Within HSE06-D3(BJ)//r2SCAN+rVV10, MoOCl4 adsorbed on a full inhibitor layer of butylphosphonic acid (bound by BuPO3H2 + OH* → PC4H10O3* + H2O; 5.4 per nm²) on amorphous Al2O3 with 7.2 OH per 100 Å² of surface (in-plane cell area 1.11 nm²) (remark: not checked against measurements; one patch of a glass that a learned potential made; the reference layer relaxed to a lower form; the slab has a lower form) is found to have a molecular adsorption energy (negative if bound) of -0.58 eV.